At the HSE06 hybrid DFT level, substitutional F on the O site (F_{O}) in zircon-type ZrSiO4 (charge 0, spin 1/2, about Cs symmetry, nucleus: Zr with 7 O at 2.06 to 2.28 Å and 1 F at 2.28 Å, 3.91 Å from the atom with the most spin) (remark: hardly checked against measurements for such a metal; this charge is never the stable one; much of the isotropic part may be the PAW potential's error; the isotropic part is numerically unsure by about 3 MHz; the orbital term is left out, and may be large; the isotropic part lacks core polarization) shows an isotropic component of the ⁹¹Zr hyperfine tensor of 7.99 MHz.

At the r2SCAN+rVV10 level, rutile TiO2 with 1 Ga for Ti and 1 V for Ti in 16 formula units (lowest arrangement found, stress-free, space group Cm, the ideal rutile cell's axes a ≤ b) (remark: not checked against measurements; undoped rutile TiO2 comes out much too soft; includes local shifts around the defects) shows a polar displacement parallel to a averaged over titanium sites of 0.010 Å, an average Ti polar off-centering along b of 0.010 Å and a c component of the average Ti polar displacement of 0.018 Å.

According to PBE0-D3(BJ)//ωB97X-D3(BJ), the gas-phase protolysis CrO2Cl2 + HI → CrO2ClI + HCl (remark: the same calculation in ωB97M-V missed its lab check on activation energies) has a ΔH‡(298 K) relative to separated reactants on the singlet surface of 63.1 kJ mol⁻¹.

According to DD-RSH-CAM, substitutional Rh on the Ga site (Rh_{Ga}) in Ga7AlAs8 [F-43m, #216] (chemically ordered alloy, 4a site, 4 As neighbors, mean bond length 2.46 Å) (remark: spin-orbit coupling matters here, and is left out; less sure for a partly filled d or f shell) has an ε(-/2-) − Ev of 1.35 eV and an Ec − ε(-/2-) of 0.36 eV.

At the r2SCAN meta-GGA level, an O atom (bonded to 4 Zn; 3.15 Å from the defect) at an O vacancy (charge +2; the missing O was bonded to 5 Zn; nearest metals Zn at 2.0 Å, Zn at 2.1 Å, Zn at 2.1 Å, Zn at 2.5 Å and Zn at 2.5 Å) in amorphous In-Zn oxide (In:Zn = 1:2) (remark: not checked against measurements; a learned potential made the glass; includes a lasting rearrangement of the glass; without the cell's charged background, about 0.2 eV higher per unit of positive charge; with the core hole its sign may differ) shows an initial-state contribution to the O 1s binding energy shift from the average over O atoms in the defect-free film of -0.20 eV and an O 1s BE shift (initial state only, same atom, defective minus pristine) of -0.04 eV.

According to HSE06-D3(BJ)//r2SCAN+rVV10, the etch step (*Si)2(*SiH)SiF + HF(g) + H2O(g) → (*Si)(*SiH)SiF2 + *SiH + H2O(g) (HF breaking the Si-Si back bond, with H2O as the proton's relay; doped with As; As in place of a subsurface Si, two bonds from the site) on silicon (100) surface in the 2×1 reconstruction with one hydrogen atom at each end of every dimer (simulation cell of 1.18 nm²) (remark: not checked against measurements; a state is metallic, and so sensitive to the k-mesh; its electronic state is in doubt) has an E(slab with both reactants co-adsorbed) − E(slab) − ΣE(isolated molecules) of -0.84 eV and a reaction energy from separated reactants to separated products at the most favorable site found of -0.60 eV.

According to RPBE//rev-vdW-DF2, the reaction Ni(iPr-dad)2* → Ni(iPr-dad)* + iPr-dad* on Ni/Si-terminated NiSi(111) precovered with 1.3 N(CH3)2 per nm² (1.54 nm² cell, iPr-dad: 1,4-diisopropyl-1,4-diazabutadiene) (remark: the barrier may be too high, as the path starts above the reactants' lowest state; DFT didn't follow the whole path; the reactant is unbound in this method, so this means little) has an energy barrier for the surface reaction from the adsorbed initial state of 1.63 eV.

At the harmonic transition-state theory on rev-vdW-DF2 level, MoOCl4* dissociation into MoOCl3* and Cl* on Si-terminated Mo3Si(110) with 17.7 preadsorbed Mo atoms per nm² (in-plane cell area 1.35 nm²) (remark: this method missed its lab check on clean surfaces' barriers; may be too fast, as any rise to the separated fragments isn't counted) shows a log10 of the reactive sticking probability at 300 °C of 0.0.

At the LAK on r2SCAN geometries level, bulk AlN (P63mc) in which indium occupies 2.78% of the aluminum positions (impurity density 1.3×10²¹ cm⁻³) (regularly spaced neutral dopants, constrained to the pristine r2SCAN cell, no SO coupling) (remark: the same calculation in HSE06 missed its lab check) shows a theoretical bandgap shift upon doping, measured between the host-like band edges of -0.256 eV.

According to r2SCAN+rVV10, Ti cluster with 3 atoms on Pt(111) (lowest-energy geometry found, no chemical reaction with the support) (remark: this method missed its lab check; rests on an intact structure that is metastable against reacting with the surface; the program warned about an electronic state) has an energy gain per atom on clustering of isolated adatoms (positive if clustering is favorable) of -0.64 eV, an E_form per atom (vs. bulk metal) of -1.14 eV and an E_bind per atom, free-atom reference (positive = stable) of 6.01 eV.

At the harmonic transition-state theory on optB88-vdW//rev-vdW-DF2 level, the loss of one O atom from adsorbed MoO2I2 to the Mo(110) surface, leaving MoOI2* and O*, at a CO precoverage of 10.7 per nm² (in-plane cell area 1.12 nm²) (remark: the same calculation in rev-vdW-DF2 missed its lab check on clean surfaces' barriers; the saddle has no imaginary mode on a rigid slab; may be too fast, as any rise to the separated fragments isn't counted) shows a log10 of the reactive sticking probability at 300 °C, assuming no blocking by the layer of -1.8.

According to HSE06 hybrid DFT, Ga on As's site near the interface of Al2O3 on cation-terminated In0.5Ga0.5As(001) (5.0 Å into the In0.5Ga0.5As from interface 1, the upper cation-terminated (001) face of In0.5Ga0.5As against Al2O3, at a site bonded to 2 Ga + 2 In) (remark: one site in one model) has a M_tot (spin) for charge state -1 of 1 μB, a shortest interatomic distance from the Ga atom to a bonded neighbor, Ga, charge state -1 of 2.416 Å, a Q(Ga) from IAO analysis, charge state -1 of -0.32 e and a largest Hirshfeld-projected spin on any one atom, an Ga atom, charge state -1 of 0.24 μB.